Calculations on monoclinic Sn4SSe2Te (P2/m) with SevenNet-0 (machine-learned potential) yield a lowest q = 0 optical phonon frequency ν_opt (minus sign if imaginary) of -65.81 cm-1.
With N12, we obtain for tetragonal ordered PdIn0.5Ga0.5 (P4/mmm) (remark: without LO-TO splitting) an ω_max(Γ) of 176 cm-1.
Calculations on MgTiCu2 (P4/mmm) with DFT-PBEsol yield a C12 of 93.02 GPa, a C13 of 79.72 GPa, a C33 of 144.2 GPa, a C44 of 62.25 GPa, a maximum local spin moment of 0.264 μ_B and a direction-averaged Drude plasma frequency of 4.663 eV.
With DFT-PBEsol, we obtain for monoclinic In2SnI4 (C2/m) (remark: without LO-TO splitting) an ω_max(Γ) of 114 cm-1.
With DFT-HSE06, we obtain for rhombohedral MgIn2HfO6 (R3) a V/N of 12.1 Å³/atom.
With DFT-PBEsol, we obtain for tetragonal Ti2PdNiZn2In2 (P-4m2) (same cell size and shape as Zr2PdNiZn2In2) a lowest q = 0 optical phonon frequency ν_opt (minus sign if imaginary) of -32.17 cm-1.
With LDA (VWN), we obtain for tetragonal YHfNi (P4/nmm) a calculated band gap of 0.00 eV.
Calculations on monoclinic Zn2Si2PAs3 (C2) (biaxially strained by +1% in the (001) plane) with DFT-PBEsol yield a ΔE vs. the undeformed cell of 1.909 meV atom⁻¹ and an average in-plane normal stress (+ tensile, − compressive) of 1.469 GPa.